{"formula": "Sc3HfN3", "sg": "Pm-3m, cubic", "xc": "r2SCAN meta-GGA", "bulk modulus [GPa]": 194}
{"formula": "Na2NbIO7", "sg": "Imma, orthorhombic", "xc": "r2SCAN meta-GGA", "formation energy from the elements [eV atom⁻¹]": -1.71}